Computed values

baddeleyite-type hafnium dioxide, Cu_i–Lu_Hf center, charge -1, spin 1/2, about C1 symmetry, nucleus: Hf with 7 O at 2.03 to 2.28 Å, 4.31 Å from the atom with the most spin
functional: DD-PBE0 on HSE06 geometries
remark: hardly checked against measurements for such a metal; this charge is never the stable one; the orbital term is left out, and may be large; the isotropic part lacks core polarization
isotropic hyperfine coupling constant of ¹⁷⁷Hf: 42.0 MHz
¹⁷⁷Hf anisotropic hyperfine parameter b (A∥ = a + 2b): 1.21 MHz